## 4H-SiC in No. 186, O_C–S_C complex, 4H polytype, charge 0, C1 symmetry
r²SCAN results
remark: the structure may be metastable in r2SCAN
mean O–Si distance (defect O to 2 Si neighbours): 1.650 Å
net spin magnetic moment: 0 μB